Zn2LaBaSi2 (P-3m1, no. 164), Cd replacing Zn, 1 in 8
functional: DFT (r2SCAN)
lattice constant a: 4.300 Å
lattice constant c: 9.360 Å
mean distance from the doped site to its 3 nearest neighbours: 2.575 Å
change in volume per atom: 1.482 %

MgLi2Si (F-43m, no. 216), Pb replacing Li (next to 4 Li and 4 Si), 1 in 32
functional: DFT (r2SCAN)
lattice constant a: 6.416 Å
mean distance from the doped site to its 8 nearest neighbours: 2.908 Å
change in volume per atom: 2.611 %